DFT results

Task: estimate the r²SCAN result for orthorhombic Fe3B2 (Cmmm).
Answer: calculated bandgap energy 0.00 eV

Task: estimate the HSE result for Ca4Ta2O9 (P-3c1).
Answer: calculated bandgap energy 6.29 eV

Q: What does HSEsol give for monoclinic PbZrO4 (P2/c)?
A: The calculated bandgap energy is 3.57 eV.

Task: estimate the HSE result for cubic Ag3Sn2Ge3P6 (I-43m).
Answer: calculated bandgap energy 0.50 eV

Task: estimate the DD-r²SCANH with spin-orbit coupling result for NiAs-type magnesium selenide.
Answer: calculated bandgap energy 3.93 eV
In the lab, MgSe (zincblende, F-43m) shows a band gap of 4.0 eV.

Q: What does r²SCAN give for cubic Mn3Rh13 (Im-3m)?
A: The calculated bandgap energy is 0.00 eV.

Q: What does HSE give for monoclinic dinitrogen tetroxide?
A: The calculated bandgap energy is 4.18 eV.

Q: What does r²SCAN give for cubic Cs2AgAlCl6 (Fm-3m)?
A: The calculated bandgap energy is 2.90 eV.

Q: What does HSE give for orthorhombic bismuth zinc oxyborate (Bi2ZnB2O7) (Pba2)?
A: The calculated bandgap energy is 3.75 eV.
As measured, Bi2ZnB2O7 (phase not stated) has a band gap of 3.03 eV.

Task: estimate the r²SCAN+rVV10 result for cubic Ga4Sb3As (P-43m).
Answer: calculated bandgap energy 0.12 eV
Experimentally, GaAs0.25Sb0.75 (alloy, F-43m) has a band gap of 0.68 eV (polycrystal, 300 K, optical).

Q: What does HSE give for monoclinic LaBiO4 (C2/c)?
A: The calculated bandgap energy is 2.45 eV.

Task: estimate the HSE result for triclinic CaGe2O5.
Answer: calculated bandgap energy 4.61 eV

Q: What does HSE give for orthorhombic calcium oxalate (CaC2O4) (Pmna)?
A: The calculated bandgap energy is 4.93 eV.

Task: estimate the r²SCAN result for Sc6FeCu5 (Immm).
Answer: calculated bandgap energy 0.00 eV

Q: What does r²SCAN give for Zr2AlC MAX phase?
A: The calculated bandgap energy is 0.00 eV.

Task: estimate the HSE result for tetragonal AgCdAlTe3 (I-42d).
Answer: calculated bandgap energy 1.73 eV

Q: What does HSE give for monoclinic Ta12MoO33 (C2)?
A: The calculated bandgap energy is 3.81 eV.

Q: What does HSE give for Sr3InP3 (Pnma)?
A: The calculated bandgap energy is 1.48 eV.

Q: What does r²SCANh give for monoclinic Cu2HgSiTeS3 (Cm)?
A: The calculated bandgap energy is 1.14 eV.

Task: estimate the an optimally tuned hybrid with spin-orbit coupling result for LuCuO2 (R-3m).
Answer: calculated bandgap energy 4.57 eV

Q: What does HSE give for tetragonal AgZn2AlS4 (I-42m)?
A: The calculated bandgap energy is 3.09 eV.

Q: What does HSE give for CaMg2As2 (P-3m1)?
A: The calculated bandgap energy is 1.91 eV.

Task: estimate the HSE result for monoclinic Ge3As2P (C2/m).
Answer: calculated bandgap energy 1.60 eV

Task: estimate the r²SCAN result for ScZrAs2 (R-3m).
Answer: calculated bandgap energy 0.00 eV